| crystal | symmetry | case | method | remark | result |
|---|---|---|---|---|---|
| CrBr2Cl | - | two-dimensional (2D) nanosheet | PBE+rVV10L+U | doubtful: it includes the strain energy of another functional's geometry | ΔE_mix vs. isostructural 2D CrBr3 and 2D CrCl3 2.711 meV/atom |
| NbWSi4 | No. 141 | (001)-oriented surface, t_film = 8.0 Å | DFT (PBEsol) | - | calculated Eg 0.00 eV |
| ordered Ga0.5Al0.5P | No. 26 | (010)-oriented surface, t_film = 13.3 Å | DFT (PBEsol) | - | IP 5.44 eV |
| ordered MgSn0.5Si0.5N2 | No. 82 | neutral Si-on-Mg antisite (site 1 of 2), 32 atoms per supercell, pure elements as reference | DFT (PBEsol) | - | E_f 3.89 eV |